DFT results

Q: What does PBEsol ΔSCF on r2SCAN+rVV10 geometries give for a Cl atom (in Cl3Hf; bonded to Hf, and to Y of the surface; one of 2 alike) of reacted HfCl4 (split into Cl3Hf (on O and Y) and Cl (on Y)) on bare bixbyite Y2O3(111) (coverage 0.52 per nm²) (remark: its lab check passed, but had no case like this; other products may be lower)?
A: The core-level Cl 2p3/2 binding energy (from the vacuum level of the adsorbate-free surface, calibrated to one measured line) is 202.89 eV.